DFT results

Calculations on Mn₆SSe₄Te [P3m1] with r²SCAN yield a net spin moment of 2.5 μB per atom.
With r2SCAN+rVV10, we obtain for Pt3Ni3Cd2 [Pmmm] a net spin moment of 0.3 μB per atom.
With r²SCAN, we obtain for D019 Fe₃Ga a net spin moment of 1.8 μB per atom.
Calculations on MnNiTe₂O₈ [P3̄m1] (using the MnNiSe₂O₈ cell parameters) with MS2 (remark: doubtful: the run may have ended in a false, metastable or unconverged electronic or spin state) yield a net spin moment of 0.2 μB per atom.